Simulation summary

Task: estimate the DFT-PBEsol result for the band of the twist of CH2 bonded to C and N (mixed with the rock of CH3 bonded to C; the lower in wavenumber of 2 such; one mode per cell) at the reacting site before the step O-H* + (O)2Hf(NEtMe)2* → (O)3Hf(NEtMe)* + HNEtMe (earlier: Hf(NEtMe)4 binds at O-H and loses NEtMe as HNEtMe, then the grafted group loses NEtMe as HNEtMe to another O-H) on a-SiO2 with 4.1 surface OH sites per nm² (supercell cross-section 1.5 nm²) (remark: not checked against measurements; one small patch, and a learned potential made the glass; rough, from few k-points).
Answer: in-plane infrared intensity Ix + Iy per cell 0.7 km/mol

Task: estimate the rev-vdW-DF2 result for the band of the Mo-O stretch of O bonded to Hf and Mo (one mode per cell) at the reacting site after the step O-H* + O-MoO2Cl* → (O)2MoO2* + HCl (earlier: MoO2Cl2 binds at O-H and loses Cl as HCl) on OH-terminated monoclinic HfO2(001) (7.6 bridging OH nm⁻²) (supercell cross-section 1.1 nm²) (remark: not checked against measurements; the product may have lower forms).
Answer: out-of-plane IR intensity per cell 23 km/mol

Task: estimate the rev-vdW-DF2 result for the band of the rock of CH3 bonded to Pt (6 modes per cell) at the reacting site after the step Pt(MeCp)Me3 → C9H15Pt* + H* (Pt(MeCp)Me3 dissociates at a C-H bond of the ring's methyl) on p(2×2)-O on Ru(0001) at a quarter monolayer in hcp hollows (supercell cross-section 1.0 nm²) (remark: not checked against measurements; the product may have lower forms).
Answer: out-of-plane IR intensity per cell 10 km/mol

Task: estimate the r2SCAN+rVV10 result for the band of the antisymmetric N-H stretch of weakly hydrogen-bonded NH2 bonded to Hf and Si (the higher in wavenumber of 2 such; one mode per cell) at the reacting site after the step N-HfCl2(NH2)* + NH3 → N-HfCl(NH2)2* + HCl (earlier: HfCl4 binds at N-H and loses Cl as HCl, then NH3 replaces the grafted group's Cl with NH2, releasing HCl) on β-Si3N4(0001) covered with NH2 (6.0 nm⁻²) and NH (6.0 nm⁻²) (supercell cross-section 1.5 nm²) (remark: not checked against measurements; the product may have lower forms).
Answer: out-of-plane IR intensity per cell 6.2 km/mol

Q: What does rev-vdW-DF2 give for the band of the Ga-O stretch of O bonded to Al and Ga (mixed with the Al-O stretch of O bonded to Al and Ga; one mode per cell) at the reacting site after the step AlMe2* → AlMe* + Me* (earlier: AlMe3 monomer dissociates at its bond to Me) on clean amorphous InGaZnO4 surface (supercell cross-section 1.2 nm²) (remark: not checked against measurements; one small patch, and a learned potential made the glass; the product may have lower forms)?
A: The out-of-plane IR intensity per cell is 4.1 km/mol.

Q: What does rev-vdW-DF2 give for the band of the symmetric C-H stretch of CH3 bonded to Al (one mode per cell) at the reacting site before the step Cl* + AlMe2* → AlMe2Cl (earlier: AlMe2Cl monomer dissociates at its bond to Cl) on uncovered (111) face of iridium (supercell cross-section 1.0 nm²) (remark: not checked against measurements)?
A: The out-of-plane IR intensity per cell is 3.1 km/mol.

Task: estimate the rev-vdW-DF2 result for the band of the C-H stretch of CH3 bonded to N (the 4th highest in wavenumber of 6 such; 2 modes per cell) at the reacting site after the step Hf(NMe2)4 → Hf(NMe2)3* + NMe2* on bare AlN(10-10) (0.9 nm² cell) (remark: not checked against measurements; the product may have lower forms).
Answer: out-of-plane IR intensity per cell 27 km/mol

Task: estimate the rev-vdW-DF2 result for the band of the antisymmetric Mo-N stretch of N bonded to two C and two Mo (mixed with the skeletal bend at N bonded to two C and two Mo; one mode per cell) at the reacting site before the step NMe2* → MeN=CH2* + H* (earlier: NMe2 is adsorbed alone) on bare Mo(110) (1.1 nm² cell) (remark: not checked against measurements).
Answer: out-of-plane IR intensity per cell 0.0 km/mol

Q: What does r2SCAN+rVV10 give for the band of the bend of CH bonded to two C and Rh (mixed with the C-C stretch of CH bonded to two C and Rh; the 3rd highest in wavenumber of 6 such; 2 modes per cell) at the reacting site after the step RuCp2 → Ru(C5H5)* + C5H5* on uncovered (111) face of rhodium (supercell cross-section 1.0 nm²) (remark: not checked against measurements; the product may have lower forms)?
A: The out-of-plane IR intensity per cell is 0.5 km/mol.

Q: What does DFT-PBEsol give for the band of the Si-Cl stretch of Cl bonded to Si (one mode per cell) at the reacting site after the step GeCl4(g) → GeCl3* + Cl* (at two bonded surface atoms (bare Si and bare Si)) on otherwise H-covered Si(110) (1.3 nm² cell) (remark: not checked against measurements; the product may have lower forms)?
A: The out-of-plane IR intensity per cell is 5.5 km/mol.

Q: What does r2SCAN+rVV10 give for the band of the rock of CH3 bonded to N (the 2nd highest in wavenumber of 3 such; 3 modes per cell) at the reacting site after the step O-H* + Hf(NMe2)4 → O-Hf(NMe2)3* + HNMe2 on (OH + H)/Ge(100)-(2×1) with one pair on every dimer and all pairs oriented alike along the row (supercell cross-section 1.3 nm²) (remark: not checked against measurements; the product may have lower forms)?
A: The out-of-plane IR intensity per cell is 1.9 km/mol.

Q: What does rev-vdW-DF2 give for the band of the rock of CH3 bonded to Si (mixed with the antisymmetric Si-C stretch of CH3 bonded to Si; the 3rd highest in wavenumber of 3 such; 2 modes per cell) at the reacting site after the step SiMe3(NMe2) → SiMe3* + NMe2* on bare β-Ga2O3(010) (1.4 nm² cell) (remark: not checked against measurements; the product may have lower forms)?
A: The out-of-plane IR intensity per cell is 2.4 km/mol.

Task: estimate the r2SCAN+rVV10 result for the band of the umbrella of CH3 bonded to Si (3 modes per cell) at the reacting site before the step O-SiMe3* + AlMe3 → O-AlMe2* + SiMe4 (earlier: SiMe3(NMe2) binds at O-H and loses NMe2 as HNMe2) on hydroxyl-covered (0001) face of alpha-Al2O3 with 15.3 bridged OH groups/nm² (supercell cross-section 1.4 nm²) (remark: not checked against measurements).
Answer: out-of-plane IR intensity per cell 31 km/mol

Task: estimate the DFT-PBEsol result for the band of the symmetric Mo-C stretch of C bonded to Mo and O (one mode per cell) at the reacting site after the step Mo(CO)6 → Mo(CO)5* + CO* on uncovered (111) face of aluminum (supercell cross-section 1.1 nm²) (remark: not checked against measurements; the product may have lower forms).
Answer: out-of-plane IR intensity per cell 1.1 km/mol